Formula & Symmetry & System & Theory & Result \\
\hline
trigonal LiLuMg18Se16S4 & P3m1, trigonal & gap: G0W0, wavelength: 490, thickness: 500 & r2SCAN & theoretical Kane energy at the minimum direct band gap 0.02 eV \\
Cs2KNi3RhTe6 & R-3m & - & r2SCAN+rVV10 & volumetric mass density 5.69 g cm⁻³; energy of cohesion 3.50 eV/atom \\